DFT results

Q: What does r²SCAN+rVV10 on rescaled rev-vdW-DF2 geometries give for substitutional Mo on one Si site 0.6 Å below the Si-terminated C54-TiSi2(111) surface (unit cell with a < b < c) (remark: the same calculation in rev-vdW-DF2 missed its lab check on pure metals; the clean surface is partly reconstructed)?
A: The substitution energy (Mo taken from solid Mo, Si returned to solid Si) is 2.26 eV and the segregation energy (from the like site 4.4 Å deep, negative if this site is favored) is 0.59 eV.

Task: estimate the RPBE on r²SCAN geometries result for Ru solute in ditungsten carbide (W2C) (No. 162) (element-rich limits at μi = μi(pure element) or where a vacancy formation energy reaches zero, other compounds neglected) (remark: not checked against measurements).
Answer: equilibrium activation energy of diffusion as an interstitial, from its most stable site (W-rich) 5.20 eV and equilibrium activation energy of diffusion as an interstitial, from its most stable site (C-rich) 5.26 eV

Q: What does transition-state theory on CCSD(T)//PBE0-D3(BJ) give for the gas-phase reaction Nb(OMe)5 + NH3 → Nb(NH2)(OMe)4 + MeOH (remark: not checked against measurements; the saddle lies below the separated products; the barrier from the reactants' complex may be much higher)?
A: The log10 of the rate per molecule in s⁻¹ under 100 Pa of the co-reactant (200 °C) is 0.2, the log10 of the rate per molecule in s⁻¹ under 100 Pa of the co-reactant (300 °C) is 0.5 and the log10 of the rate per molecule in s⁻¹ under 100 Pa of the co-reactant (400 °C) is 0.7.

Q: What does ωB97M-V//r²SCAN+rVV10 give for an inhibitor layer of butylphosphonic acid (bound by BuPO3H2 + OH* → PC4H10O3* + H2O) on amorphous SiO2 surface with an OH density of 4.1 nm⁻² (in-plane cell area 1.45 nm²) (remark: r2SCAN+rVV10 missed its lab check on layers' densities and losses; one patch of a glass that a learned potential made; the reference surface relaxed to a lower form; the slab has a lower form)?
A: The saturation coverage (until sites run out or further molecules gain over 0.6 eV less than the first) is 3.4 molecules per nm².